[Ga(C$_{2}$H$_{3}$N$_{3}$)(H$_{2}$O)$_{5}$]3+ in water, octahedral, singlet, ligand bound by 1 ring N, protonated at ring N; ligand, in any protonation state: 1,2,3-triazole
functional: B3LYP-D4/C-PCM with 12 explicit outer waters
mean bond length from Ga to the ligand's ring N: 2.046 Å
mean bond length from Ga to water: 2.007 Å
number of hydrogen bonds donated to the outer waters: 10
number of hydrogen bonds accepted from the outer waters: 0.00